Simulation summary

r²SCAN on HSE06 geometries run on 4H-SiC, B_{Si}–Mg_{Si}, 4H polytype, charge -2, spin 1/2, on the quasi-cubic site of Si and the quasi-cubic site of Si, about C1 symmetry, nucleus: B with 4 C at 1.67 to 1.78 Å, part of the defect, 1.67 Å from the atom with the most spin (remark: in a test radical the isotropic part was over 25% off the all-electron value) finished: a_iso(¹¹B) = -23.3 MHz, axial part b of the boron-11 hyperfine tensor (where A∥ = a + 2b) = 1.27 MHz
HSE06 run on cubic BN [F-43m], Ni_{B}, charge -1, spin 1, about Cs symmetry, nucleus: B with 4 N at 1.50 to 1.59 Å, 2.54 Å from the atom with the most spin, mean of 2 alike (remark: in a test radical the isotropic part was over 25% off the all-electron value) finished: a_iso(¹¹B) = 3.03 MHz, axial part b of the boron-11 hyperfine tensor (where A∥ = a + 2b) = 1.26 MHz